Calculated properties

DD-PBE0 on HSE06 geometries predicts that the gallium-lanthanum pair (GaZr–LaZr) in monoclinic zirconium oxide (charge -1, spin 1/2, about C1 symmetry, nucleus: Zr with 7 O at 2.03 to 2.37 Å, 2.14 Å from the atom with the most spin) (remark: this charge is never the stable one; the isotropic part is numerically unsure by about 3 MHz; the isotropic part lacks core polarization) has a ⁹¹Zr Fermi contact term A_iso of 13.2 MHz.
r²SCAN on HSE06 geometries predicts that the carbon-strontium pair (CO–SrHf) in hafnium zirconate (HfZrO4) (Pc) (polar orthorhombic phase, Hf and Zr in alternate (001) planes, charge +1, spin 1/2, on the O site with 2 Hf and 2 Zr at a mean 2.19 Å, about C1 symmetry, nucleus: Zr with 7 O at 2.01 to 2.31 Å, 3.26 Å from the atom with the most spin) (remark: this charge is never the stable one; the isotropic part is numerically unsure by about 3 MHz; the isotropic part lacks core polarization; in a test radical the isotropic part was over 25% off the all-electron value) has a ⁹¹Zr Fermi contact term A_iso of -18.5 MHz.
r²SCAN on HSE06 geometries predicts that the aluminum-hydrogen pair (Al_Si–H_i) in zircon-type ZrSiO4 (charge +1, spin 1/2, about C1 symmetry, nucleus: Zr with 8 O at 2.06 to 2.32 Å, 2.23 Å from the atom with the most spin) (remark: the isotropic part is numerically unsure by about 3 MHz; the isotropic part lacks core polarization; in a test radical the isotropic part was over 25% off the all-electron value) has a ⁹¹Zr Fermi contact term A_iso of 6.94 MHz.
DD-PBE0 on HSE06 geometries predicts that Zr on Hf's site next to Zr on Hf's site in HfO2 (Pca21) (charge -1, spin 1/2, about C1 symmetry, nucleus: Zr with 7 O at 2.08 to 2.40 Å, part of the defect, 3.23 Å from the atom with the most spin) (remark: hardly checked against measurements for such a metal; much of the isotropic part may be the PAW potential's error; the isotropic part is numerically unsure by about 3 MHz; the electron may be partly the host's own; the orbital term is left out, and may be large; the isotropic part lacks core polarization) has a ⁹¹Zr Fermi contact term A_iso of 54.3 MHz.